Calculated properties

Within rSCAN, ordered Al0.25In0.75O (space group Amm2) is found to have a formation energy referenced to the I4/mmm phases of InO and AlO of -20.10 meV/atom.

ordered Al0.75In0.25O (space group Amm2) was studied in DFT (r2SCAN) (remark: doubtful: the cell and its end members may not have kept one structure), where its formation energy referenced to the I4/mmm phases of InO and AlO equals -20.25 meV/atom.